DFT results

1. LaRu2Al2B (P4/mmm): DFT-PBE density of states within about 0.4 eV of the Fermi energy 0.408 states/eV per atom
2. CdI2-type iron(II) iodide, Cu-on-Fe substitution, on 1 of 8 sublattice sites: vdW-DF2 density of states within about 0.4 eV of the Fermi energy 0.884 states/eV per atom, spin polarization near the Fermi level -15.55 %, net μ_spin per cell 3.371 Bohr magnetons, largest atomic spin magnetic moment 3.475 Bohr magnetons
3. orthorhombic Ag1 Na1 Sc2 Se3 Te1 (Pmmm, orthorhombic): DFT (r2SCAN) density of states within about 0.4 eV of the Fermi energy 0.234 states/eV per atom
4. trigonal Nb1 S4 Se4 W3 (P3m1, trigonal), neutral W vacancy (site 2 of 3), periodic cell with 36 atoms: LAK density of states within about 0.4 eV of the Fermi energy 0.338 states/eV per atom
5. AgAl3 (C2/m), In substituting for Ag, 1 in 9: DFT (r2SCAN) (remark: doubtful) density of states within about 0.4 eV of the Fermi energy 0.313 states/eV per atom
6. RuCo (P3m1), Fe substituting for Co (site 1 of 4), 25% Fe: DFT-PBEsol density of states within about 0.4 eV of the Fermi energy 1.126 states/eV per atom, spin polarization near the Fermi level -3.47 %, net μ_spin per cell 3.247 Bohr magnetons, largest atomic spin magnetic moment 1.396 Bohr magnetons
7. rhombohedral Co1 Ni1 Si3 V1 (R3m, rhombohedral): DFT (r2SCAN) density of states within about 0.4 eV of the Fermi energy 0.492 states/eV per atom
8. tetragonal Hf2 N4 Ti1 Zr1 (I4/mmm, tetragonal), O-on-N substitution (next to 2 Hf, 2 Ti and 2 Zr), on 1 of 16 sublattice sites: DFT-PBE density of states within about 0.4 eV of the Fermi energy 0.370 states/eV per atom